Formula  Space group  Functional  Net moment [μB per atom]
CoPt2W  Cmcm, #63  HSE06  0.71
GaPdGd  P-62m, #189  r2SCAN  2.46